Computed values

## amorphous InGaZnO4 with a low mass density of 5.53 g cm⁻³, Zn atom (bonded to 4 O; 3.60 Å from the defect) at an O vacancy holding two H (charge +2; as one H on metal and a hydroxyl; the missing O was bonded to 2 In and 2 Zn; nearest metals In at 1.9 Å, In at 2.1 Å, Zn at 2.4 Å, Zn at 3.1 Å and Ga at 3.6 Å)
LAK on r2SCAN geometries results
remark: such values missed their lab check; a learned potential made the glass
quadrupole coupling C_Q of ⁶⁷Zn: 35.8 MHz